TlAgBiCl6 (C2) by r2SCAN+rVV10 → nearest-neighbour Ag–Cl distance 2.48 angstrom, nearest-neighbour Bi–Cl distance 2.62 angstrom, nearest-neighbour Tl–Cl distance 3.02 angstrom
BaCeAuSe2S (Cmcm, orthorhombic) by r2SCAN+rVV10 → convex hull distance ΔE_hull 7 meV per atom, cohesive energy of the solid 4.95 eV atom⁻¹, crystallographic density Dx 6.90 g/cm³, SOC-corrected formation energy -1.798 eV atom⁻¹
Li2In2TeS3 (C2, monoclinic) by r2SCAN+rVV10 → enthalpy of formation -1.0 eV atom⁻¹
TiAs2 (titanium diarsenide) (Pnma, orthorhombic) by r2SCAN meta-GGA → Vzz at the Ti nucleus -1.85 ×10²¹ V/m², Ti quadrupolar asymmetry parameter ηQ 0.29, magnitude of e²qQ/h at the Ti site 11.0 MHz, highest Ti NQR frequency 2.34 MHz